Compound & Space group & System & Functional & Remark & Result & experimental value \\
\hline
NiAuSnBi & P3m1, trigonal & (11-20) facet, 4.2 Å slab & r2SCAN & - & calculated band gap 0.00 eV & - \\
CoPt$_{4}$Zn & P4/mmm, tetragonal & (110) facet, 5.8 Å slab & PBEsol & - & magnetization M 0.47 Bohr magnetons per atom & - \\
KSrSb & P63/mmc & (11-20) surface, 11.5 Å film & mTASK & doubtful & calculated min. direct gap 2.312 eV & - \\
KNaMg2P2 & P4mm & neutral P vacancy (site 2 of 2), 24-atom cell & r2SCAN & - & maximum atom-resolved spin moment 0.142 μ_B & - \\
Zr$_{2}$CrN$_{3}$ & Immm, orthorhombic & (001) facet, 9.3 Å slab & PBEsol & - & magnetization M 0.49 Bohr magnetons per atom & - \\
Cu$_{3}$VS$_{2}$Te$_{2}$ & Cmm2, orthorhombic & substitutional Zn on the Cu site (site 2 of 2), 1 out of 12 & r2SCAN & - & length of lattice vector a 7.850 Å; lattice parameter b 8.283 Å; lattice constant c 5.607 Å; avg. dopant–NN distance (6 neighbors) 2.652 Å; atomic volume change ΔΩ/Ω$_{0}$ 1.428 % & - \\
CsCaAt$_{3}$ & P6$_{3}$/mmc, hexagonal & substitutional K on the Cs site, 1 out of 6 & r2SCAN+rVV10 & doubtful: it includes the strain energy of another functional's geometry & substitution energy E$_{sub}$ 0.69 eV & - \\
Mg$_{6}$YAg$_{4}$ & P-6m2, hexagonal & substitutional Ca on the Mg site (4-fold site), 1 out of 18 & SCAN & doubtful: it includes the strain energy of another functional's geometry & substitution energy E$_{sub}$ 0.37 eV & - \\
In2Ga3PAs4 & Cm & Sn substituting for In (next to 3 As and 1 P), 1 in 6 & rSCAN & doubtful: it includes the strain energy of another functional's geometry & substitution energy E$_{sub}$ 1.34 eV & - \\
Sc$_{8}$InS$_{4}$ & I4/m, tetragonal & neutral Sc interstitial, cell size N$_{atoms}$ = 26 & HSE06 & - & electronic density of states near the Fermi level (within about 0.4 eV) 0.502 states/eV per atom & - \\
SrCoO$_{2}$Br & Cmcm, orthorhombic & neutral O monovacancy, cell size N$_{atoms}$ = 30 & vdW-DF-cx & - & electronic density of states near the Fermi level (within about 0.4 eV) 0.527 states/eV per atom; DOS spin polarization near E$_{F}$ -94.55 %; total magnetization of the cell 11.99 μ_B; maximum atom-resolved spin moment 1.792 μ_B & - \\
6H-ZnS & - & substitutional Si on the S site (site 1 of 3), 1 out of 24 & HSE12s & doubtful & calculated widest DOS gap near the Fermi level E$_{F}$ 1.267 eV; total magnetization of the cell 0.500 μ_B; maximum atom-resolved spin moment 0.149 μ_B & undoped ZnS (6H, P63mc): band gap 3.84 eV \\
Ca$_{2}$Au$_{2}$Zn & P4/mbm, tetragonal & (100) facet, 3.7 Å slab & PET-MAD-S 1.6 (machine-learned potential) & - & surface energy σ 0.88 J/m^2 & - \\
Pt3GeBi5 & - & (10-10) film, about 11 Å thick (on the ordered crystal's own axes), with Sb for the outermost Bi & HISS+SOC & - & calculated band gap 0.00 eV & - \\
AgCoF4 & Cmmm & (010) surface, 14.5 Å film & HSE06 & not the ground state & calculated band gap 2.65 eV & - \\
Ir$_{2}$Ga$_{9}$ & Pc, monoclinic & substitutional Si on the Ga site (site 4 of 9), 1 out of 36 & HSE06 & - & electronic density of states near the Fermi level (within about 0.4 eV) 0.172 states/eV per atom & - \\
LaPd2Ga & P63/mmc & - & r2SCAN & - & electronic density of states near the Fermi level (within about 0.2 eV) 0.508 states/eV per atom & - \\
MgC$_{2}$ & P4$_{2}$/mnm, tetragonal & substitutional Cu on the Mg site, 1 out of 16 & LDA & doubtful: it includes the strain energy of another functional's geometry & substitution energy E$_{sub}$ 3.16 eV & - \\
LaPd$_{4}$AlIn & I-4m2, tetragonal & - & r2SCAN & - & heat of formation -0.80 eV per atom & - \\
Ca2Pd3 & Cmce & (110) surface, 7.0 Å film & HSE06 & - & work function 3.51 eV & - \\
Ag10AlCd & C2/m & - & WC & - & calculated band gap 0.00 eV & - \\
Cr5NiS8 & P-1 & (100) surface, 10.1 Å film & HSE06 & not the ground state; doubtful & valence band maximum below the vacuum level 5.49 eV & - \\
LaPtPdIn & R3m, rhombohedral & - & HSE06 & doubtful: it includes the strain energy of another functional's geometry & heat of formation -1.02 eV per atom & - \\
Nb$_{2}$Si & I4/mcm, tetragonal & (100) facet, 6.1 Å slab & r2SCAN+SOC & - & surface energy σ 3.17 J/m^2 & - \\